DFT results

- reaction Ru(C6H6)(tmm)* → Ru(C6H6)* + tmm* on Ru(0001) precovered with 10.1 O per nm², 1.59 nm² cell, tmm: trimethylenemethane: RPBE//rev-vdW-DF2 (remark: the path may rise further; only an estimate, as no saddle converged; the reactant is unbound in this method, so this means little) forward activation barrier from the adsorbed reactant 0.51 eV
- Rh(CH2CHCH2)(CO)2_ads → Rh(CH2CHCH2)(CO)_ads + CO_ads on the Rh(211) slab (areal density of preadsorbed CO = 7.5 nm⁻²), 1.07 nm² cell: r²SCAN+rVV10//rev-vdW-DF2 (remark: the same calculation in rev-vdW-DF2 missed its lab check on clean surfaces' barriers; the layer rearranges into a higher form than its reference, and a lower one may exist; the slab's lower magnetic state isn't used) forward activation barrier from the adsorbed reactant 0.47 eV
- the reaction C2* → 2 C* on Si-terminated Mo5Si3(110): r²SCAN+rVV10//rev-vdW-DF2 (remark: the same calculation in rev-vdW-DF2 missed its lab check) forward activation barrier from the adsorbed reactant 1.85 eV
- surface step CoH(PF3)4(ads) → CoH(PF3)3(ads) + PF3(ads) on Co/Si-terminated CoSi(100) with a preadsorbed H coverage of 10.2 nm⁻², 1.56 nm² cell: rev-vdW-DF2 (remark: this method missed its lab check on clean surfaces' barriers; only an estimate, as no saddle converged) forward activation barrier from the adsorbed reactant 2.16 eV, E_TS relative to the gas-phase reactant 1.57 eV
- the reaction SiH3CH3* → SiH2CH3* + H* on Si-terminated CoSi2(111) precovered with 4.0 (Cp) per nm², 1.49 nm² cell: r²SCAN+rVV10//rev-vdW-DF2 (remark: the same calculation in rev-vdW-DF2 missed its lab check on clean surfaces' barriers; the layer has a lower arrangement that the search missed; the barrier may be too high, as the path starts above the reactants' lowest state; the saddle is mainly another motion than the bond's breaking) forward activation barrier from the adsorbed reactant 1.25 eV, E_TS relative to the gas-phase reactant 0.89 eV
- SiF(CH3)3(ads) → Si(CH3)3(ads) + F(ads) on the Pt(111) surface: r²SCAN+rVV10//rev-vdW-DF2 (remark: the same calculation in rev-vdW-DF2 missed its lab check) forward activation barrier from the adsorbed reactant 1.30 eV, E_TS relative to the gas-phase reactant 0.69 eV
- AlH(CH3)* → Al(CH3)* + H* on Al/Ru-terminated RuAl(110): RPBE//rev-vdW-DF2 (remark: the top lies below the separated reactants or products) forward activation barrier from the adsorbed reactant 0.06 eV
- SiF3* dissociation to SiF2* and F* on Mo/Si-terminated t-MoSi2(110): rev-vdW-DF2 (remark: this method missed its lab check) forward activation barrier from the adsorbed reactant 0.70 eV